Simulation summary

orthorhombic SrCaMgP₂ in No. 36 by r²SCAN => hole mass (harmonic mean over directions) 0.512 m_e
monoclinic ordered As₂Te₁.₅S₁.₅ in No. 8 by MGGAC (remark: doubtful) => hole mass (harmonic mean over directions) 0.819 m_e
Pt2SSe2Te in P21, sheet, 4 layers by r²SCAN => hole mass (harmonic mean over directions) 0.816 m_e
rhombohedral ordered OsSi₀.₇₅Ge₀.₂₅ in No. 146 by GGA-PBEsol => hole mass (harmonic mean over directions) 1.036 m_e, shear modulus (Hill average) 81.12 GPa, Young's modulus (Hill average) 217.3 GPa, highest zone-centre vibration of the computed cell 471.0 cm⁻¹, median energy of the optical transitions 2.614 eV, energy of mixing from OsGe and OsSi in the P213 structure 9.782 meV/atom